At the GGA-PBEsol level, zinc blende ZnO with Li on 4.17% of the cation sites and B on 4.17% of the cation sites (stress-free, one quasi-random Zn44Li2B2O48 cell) (remark: not checked against measurements) shows an a-axis length of 4.495 angstrom.